DFT results

We ran optB88-vdW on a (0 0 1)-oriented surface of Co3FeGe (Cmcm, #63) (7.9 Å film) (remark: doubtful: it includes the strain energy of another functional's geometry) and found that its surface energy is 2.07 J/m^2.
When a neutral I vacancy defect (v(I)) in a sheet of MnMg2I6 (36-atom cell) is calculated with HSE06, the CBM depth below vacuum is 2.79 eV.
When Au2Cu13 (P-1) is calculated with PBEsol, the B0 is 168 GPa.
When Lu2SeS (P4/mmm) is calculated with r2SCAN, the V/N is 20.7 Å³ per atom.
When KB2BiO6 (P-1, #2) is calculated with HSE06, the cell length a is 4.989 angstrom, the unit-cell edge length b is 4.989 angstrom, the unit-cell parameter c is 6.898 angstrom, the density ρ is 4.495 g/cm3, the mean NN distance is 1.584 angstrom and the mean interatomic distance between bismuth and its 6 nearest neighbouring atoms is 2.087 angstrom.
We ran BEEF-vdW on Pt3Pd9Nb4 (Cm, #8) and found that its V/N is 15.9 Å³ per atom.
When a neutral Ga vacancy defect (v(Ga)) (next to 2 N) in Ga4NPAs2 (Amm2, #38) (32-atom cell) is calculated with PBEsol, the electronic density of states near the Fermi level (within about 0.4 eV) is 0.295 states/eV per atom.
We ran HSE06 on Pt7Rh4Ru (P-3m1, #164) and found that its heat of formation is 0.02 eV per atom.
When Ru substituting for Re in ReSTe (I-4m2) (1 in 8) is calculated with PBEsol (remark: doubtful: the cell isn't fully relaxed), the net spin magnetic moment per cell is 0.424 μB and the maximum site-projected spin moment is 0.135 μB.
We ran MS-PBEl on a Mo-on-vanadium substitution (Mo(V)) in RhV3Nb2 (P6_3/mmc, #194) (16.7% Mo) and found that its electronic density of states near the Fermi level (within about 0.4 eV) is 1.028 states/eV per atom.
When a neutral Zn vacancy defect (v(Zn)) (9-fold site) in Sn2Zn3Ni2 (P6_3/mmc, #194) (42-atom cell) is calculated with PBEsol, the electronic density of states near the Fermi level (within about 0.4 eV) is 0.331 states/eV per atom.
We ran HSE12s on Pd2FeS2 (Ibam, #72) and found that its theoretical bandgap is 0.00 eV.
When BiGaPt2Hf2 (I-42d, #122) is calculated with r2SCAN+D3(BJ)-ATM, the directionally averaged hole effective mass (harmonic mean) is 0.347 mₑ.
When a Cu-on-Ca substitution (Cu(Ca)) in MnCaF6 (R-3, #148) (1 in 4) is calculated with HSE06, the theoretical E_LUMO − E_HOMO is 3.598 eV, the net spin magnetic moment per cell is 13 μB and the maximum site-projected spin moment is 2.885 μB.
When a Mn-on-Mg substitution (Mn(Mg)) (14-fold site) in CuAu5Mg4 (P4/mmm, #123) (12.5% Mn) is calculated with PBEsol+DMFT, the largest long-lived d-shell local moment in the paramagnetic state is 3.778 μB and the largest instantaneous d-shell magnetic moment is 3.867 μB.
We ran r2SCAN on a Pd-on-Ni substitution (Pd(Ni)) (site 2 of 2) in Ni3TiSi8 (R-3m, #166) (1 in 12) and found that its ΔE_sub is 0.87 eV.
When a (11-20)-oriented surface of Ag2PdY3 (P-3m1, #164) (5.0 Å film) is calculated with PBEsol, the electron work function is 3.16 eV.
When Ru7Ti2Ta3 (P-3m1, #164) is calculated with r2SCAN, the heat of formation is -0.20 eV per atom.
We ran SevenNet-0 (machine-learned potential) on Ag4Cu3Al (R3m) and found that its B0 is 98 GPa.
When MgGaAlSe2Te2 (P1) is calculated with PET-OMat-S (machine-learned potential), the B0 is 29 GPa.
When ordered InTe0.5Se0.375S0.125 (P3m1, #156) is calculated with rVV10, the cell length a is 4.260 angstrom and the unit-cell parameter c is 33.88 angstrom.
When a P-on-As substitution (P(As)) in a sheet of InAsS3 (1 in 4) is calculated with HSE06, the ionisation energy is 6.12 eV.
We ran PET-OMat-S (machine-learned potential) on neutral Pd on the Ca site (Pd(Ca)) (10-fold site) in Pd2Ca3 (R-3, #148) (30-atom cell, Ca-rich) and found that its E_f is 2.44 eV.
We ran r2SCAN+rVV10 on a (1 0 0)-oriented surface of Al2Ga2Ca (P4/nmm, #129) (8.6 Å film) (remark: doubtful: it includes the strain energy of another functional's geometry) and found that its surface energy is 0.98 J/m^2.
We ran PBEsol on the (0001) surface of La2Pd6P (R-3m) (11.3 Å film) and found that its electronic density of states near the Fermi level (within about 0.2 eV) is 0.418 states/eV per atom.
We ran r2SCAN on a Lu-on-Y substitution (Lu(Y)) in rocksalt yttrium nitride (1 in 16) and found that its cell length a is 4.888 angstrom, its doped-site bond distance d_avg, averaged over the 6 nearest neighbours is 2.419 angstrom and its change in average atomic volume is -0.532 %.
When a (1 0 0)-oriented surface of AlRh2Ti (I4/mmm, #139) (8.2 Å film) is calculated with mBEEF, the electron work function is 4.51 eV.
When Ca3S5O (Imm2) is calculated with PBEsol, the theoretical bandgap is 0.65 eV.
We ran HSE06 on a Te-on-Sb substitution (Te(Sb)) in ordered In0.5Ga0.5P0.5Sb0.5 (P3m1, #156) (1 in 9) (remark: doubtful) and found that its ΔE_sub is 0.55 eV.
We ran r2SCAN on the (001) surface of HfGe (Fm-3m) (21.5 Å film) and found that its electronic density of states near the Fermi level (within about 0.2 eV) is 0.183 states/eV per atom.
We ran HSE12s on a (1 1 1)-oriented surface of antifluorite dimagnesium carbide (18.8 Å film) and found that its CBM depth below vacuum is 1.78 eV.
When neutral Se on the Sn site (Se(Sn)) in a sheet of SnMnSe4 (36-atom cell, from the pure elements) is calculated with PBEsol, the E_f is 1.23 eV.